PBEsol predicts that Ag2InSn(010) [#11] (t_film = 4.9 Å) has a calculated bandgap energy of 0.00 eV.
r2SCAN predicts that Sc2CO [R-3m] has a lattice parameter a of 3.243 angstrom and a c-axis length of 15.88 angstrom.